Calculated properties

compound; system; functional; remark; proportion of the band due to the named motion [%]
a-SiO₂ with 4.1 surface OH sites per nm²; "band of the Si-O stretch of OH bonded to Si (mixed with the motion of the slab's own bonds; the lower in wavenumber of 2 such; one mode per cell) at the reacting site before the step O-H* + SiMe3Cl → O-SiMe2Cl* + CH4, 1.5 nm² supercell"; r²SCAN+rVV10; "one small patch, and a learned potential made the glass; less sure, as it couples to atoms that were held"; 76